DFT results

When CH2CH2OH on rhodium(111) with a Me-amd precoverage of 2.5 per nm² (1.57 nm² cell, Me-amd: N,N'-dimethylacetamidinate) is calculated with RPBE//rev-vdW-DF2 (remark: the same calculation in rev-vdW-DF2 missed its lab check on clean surfaces; the clean surface's cell may differ in width), the shift in adsorption energy vs. the clean surface (positive if weaker) is 0.73 eV.

When NH3 on the hfac-covered Ir(211) surface (1.6 hfac nm⁻²) (1.82 nm² cell, hfac: hexafluoroacetylacetonate) is calculated with RPBE//rev-vdW-DF2 (remark: the same calculation in rev-vdW-DF2 missed its lab check on clean surfaces; the clean surface's cell may differ in width), the shift in adsorption energy vs. the clean surface (positive if weaker) is -0.30 eV.

When Al(CH3)2(ads) on RuAl(100) (Al-term., 11.2 CO/nm² preadsorbed) (slab area 1.07 × 10⁻¹⁴ cm² per cell) is calculated with rev-vdW-DF2 (remark: this method missed its lab check on clean surfaces; the layer rearranges into a higher form than its reference, and a lower one may exist; an adsorbed state may be short-lived; it binds differently on the clean surface), the shift in adsorption energy vs. the clean surface (positive if weaker) is 1.32 eV.

When MoCl4 adsorbed on Si-terminated Mo3Si(110) precovered with 14.8 H per nm² (1.35 nm² cell) is calculated with rev-vdW-DF2 (remark: this method missed its lab check on clean surfaces; an adsorbed state may be short-lived; it may split as it lands), the shift in adsorption energy vs. the clean surface (positive if weaker) is 0.32 eV.

When NH2NH adsorbed on Ru(10-15) precovered with 1.2 chd per nm² (1.69 nm² cell, chd: 1,3-cyclohexadiene) is calculated with rev-vdW-DF2 (remark: this method missed its lab check on clean surfaces; the clean surface was searched harder than the layer; the clean surface's cell may differ in width), the shift in adsorption energy vs. the clean surface (positive if weaker) is 0.17 eV.

When adsorbed SiHCl2 on tetragonal WSi2(112) (Si termination, 14.5 F/nm² preadsorbed) (slab area 1.24 × 10⁻¹⁴ cm² per cell) is calculated with rev-vdW-DF2 (remark: this method missed its lab check on clean surfaces; the surface itself rearranges; the layer rearranges into a higher form than its reference, and a lower one may exist; an adsorbed state may be short-lived; the layer has a lower arrangement that the search missed; may include a further rebuilding of the surface), the shift in adsorption energy vs. the clean surface (positive if weaker) is 0.89 eV.

We ran rev-vdW-DF2 on SiH2I2 on Si-terminated CoSi2(111) pre-covered with 3.4 EtCp nm⁻² (slab area 1.49 × 10⁻¹⁴ cm² per cell) (remark: this method missed its lab check on clean surfaces; the layer has a lower arrangement that the search missed; the clean surface's cell may differ in width) and found that its shift in adsorption energy vs. the clean surface (positive if weaker) is 0.05 eV.

When HI on Mo(110) at an initial Cp coverage of 2.3 nm⁻² (slab area 1.75 × 10⁻¹⁴ cm² per cell) is calculated with rev-vdW-DF2 (remark: this method missed its lab check on clean surfaces; an adsorbed state may be short-lived; the clean surface's cell may differ in width), the shift in adsorption energy vs. the clean surface (positive if weaker) is 0.01 eV.

When SiH2Cl adsorbed on Co/Si-terminated CoSi(100) precovered with 0.6 iPr-dad per nm² (1.56 nm² cell, iPr-dad: 1,4-diisopropyl-1,4-diazabutadiene) is calculated with optB88-vdW//rev-vdW-DF2 (remark: the same calculation in rev-vdW-DF2 missed its lab check on clean surfaces; the clean surface's cell may differ in width), the shift in adsorption energy vs. the clean surface (positive if weaker) is -0.15 eV.

We ran rev-vdW-DF2 on SiH4 on Ni/Si-terminated NiSi(111) + 1.3 iPr-amd/nm² precoverage (1.54 nm² cell, iPr-amd: N,N'-diisopropylacetamidinate) (remark: this method missed its lab check on clean surfaces; an adsorbed state may be short-lived; the clean surface's cell may differ in width) and found that its shift in adsorption energy vs. the clean surface (positive if weaker) is -0.06 eV.

When Ni(CH2CHCH2)2(ads) on NiSi2(111) (Si-term., 5.2 CH2CHCH2/nm² preadsorbed) (slab area 1.15 × 10⁻¹⁴ cm² per cell) is calculated with RPBE//rev-vdW-DF2 (remark: the same calculation in rev-vdW-DF2 missed its lab check on clean surfaces; the surface itself rearranges; it may split as it lands; the layer has a lower arrangement that the search missed; the search may have missed a lower arrangement of the layer; it binds differently on the clean surface), the shift in adsorption energy vs. the clean surface (positive if weaker) is 1.84 eV.

We ran RPBE//rev-vdW-DF2 on atomic Co adsorbed on Al/Co-terminated CoAl(110) precovered with 6.6 Cl per nm² (slab area 0.91 × 10⁻¹⁴ cm² per cell) (remark: the same calculation in rev-vdW-DF2 missed its lab check on clean surfaces; may include the slab's own magnetism; the program warned about an electronic state) and found that its shift in adsorption energy vs. the clean surface (positive if weaker) is 0.04 eV.

We ran rev-vdW-DF2 on Ta(CH3)3Cl2(ads) on TaSi2(10-12) (Si-term., 3.9 N(CH3)2/nm² preadsorbed) (slab area 1.53 × 10⁻¹⁴ cm² per cell) (remark: this method missed its lab check on clean surfaces; it binds differently on the clean surface) and found that its shift in adsorption energy vs. the clean surface (positive if weaker) is 0.77 eV.

When H2 adsorbed on Al/Rh-terminated RhAl(110) precovered with 8.9 CH3 per nm² (1.01 nm² cell) is calculated with r²SCAN+rVV10//rev-vdW-DF2 (remark: the same calculation in rev-vdW-DF2 missed its lab check on clean surfaces; it may split as it lands; it binds differently on the clean surface), the shift in adsorption energy vs. the clean surface (positive if weaker) is 0.66 eV.

When SiHCl2 on CH3-covered C54 TiSi2(111) (Si-terminated, initially 10.3 CH3/nm²) (slab area 1.36 × 10⁻¹⁴ cm² per cell) is calculated with RPBE//rev-vdW-DF2 (remark: the same calculation in rev-vdW-DF2 missed its lab check on clean surfaces; the surface itself rearranges; includes a transfer of charge that depends on the cell, and is probably overstated; the layer has a lower arrangement that the search missed; may include a further rebuilding of the surface; it binds differently on the clean surface), the shift in adsorption energy vs. the clean surface (positive if weaker) is 1.50 eV.

When IrCl(CO)3 on IrSi(011) (axes b < a < c), Si termination, precovered with 10.2 H per nm² (slab area 1.57 × 10⁻¹⁴ cm² per cell) is calculated with RPBE//rev-vdW-DF2 (remark: the same calculation in rev-vdW-DF2 missed its lab check on clean surfaces; the layer rearranges into a higher form than its reference, and a lower one may exist; an adsorbed state may be short-lived; it may split as it lands), the shift in adsorption energy vs. the clean surface (positive if weaker) is 1.08 eV.